* cubic lanthanum ruthenium manganese oxide (La₂RuMnO₆) (#225): DFT-LDA volume 11.3 Å³ per atom